Calculated properties

[SG4] In8SnPb in C2/m, no. 12: formation energy from the elements = -0.01 eV/atom
[r²SCAN] ordered Hf1.5Ti0.5Rh in P4mm, no. 99, -0.75% biaxial strain in the (001) plane: density of states within about 0.2 eV of the Fermi energy = 0.624 states/eV per atom, ΔE vs. the undeformed cell = 1.246 meV/atom, half-trace of the in-plane stress tensor (compression negative) = -1.572 GPa
[r²SCAN] W4Rh in I4/m, on the lattice of W4Ag: bulk resistivity × MFP, c direction = 7.096 10⁻¹⁶ Ω m²
[r²SCAN] MgCN2 (magnesium cyanamide) in R-3m, no. 166 (remark: without LO-TO splitting): highest optical phonon frequency at Γ = 2176 cm-1
[TPSS] ScIrCoAl in F-43m, no. 216: density of states within about 0.2 eV of the Fermi energy = 0.174 states/eV per atom, ⟨vF⟩ = 3.320 10⁵ m/s
[WC] ordered Mo0.5W0.5Ge2 in Cmmm, no. 65, at 3 GPa: volume = 14.8 Å³/atom
[GGA-PBEsol] Na2AgTlCl6 in R3, no. 146: electron effective mass m* = 0.52 m_0
[r²SCAN] W2MoGeC4 in P3m1, no. 156, on the lattice of W2MoSiC4: calculated Eg = 0.00 eV
[PET-OMat-S (machine-learned potential)] Ta3NbRu6 in Amm2: formation energy from the elements = -0.20 eV/atom
[HSE] VCuNi in P-6m2, no. 187: volume = 11.7 Å³/atom
[r²SCAN] Ta2WRu in Fm-3m, no. 225: volume = 16.2 Å³/atom
[r²SCAN+SOC] CaCu4As2 in R-3m, no. 166: formation energy from the elements = -0.41 eV/atom
[r²SCAN] Ga3AlP2Sb2 in R3m, no. 160: volumetric mass density = 4.576 g/cm^3, average distance from each atom to its closest neighbor = 2.459 angstrom, length of lattice vector a = 4.109 angstrom, cell parameter along the c axis = 40.32 angstrom, average of the 4 shortest interatomic distances from the Sb site = 2.593 angstrom
[HSE] YScZn6 in P4/mmm, no. 123: density of states within about 0.2 eV of the Fermi energy = 0.285 states/eV per atom, G_VRH = 41.07 GPa, isotropic Young's modulus in the Voigt–Reuss–Hill (VRH) scheme = 104.2 GPa, elastic constant C11 = 137.3 GPa, elastic constant C12 = 36.93 GPa, elastic constant C13 = 54.89 GPa
[GGA-PBEsol] Cu2CdSiSTe2Se in Cm (remark: doubtful: the gap is so narrow that the bands may be inverted): hole effective mass mh* harmonically averaged over directions = 0.207 m_0
[GGA-PBEsol] BaCaLi2P2 in P-3m1, no. 164: electron effective mass m* = 0.45 m_0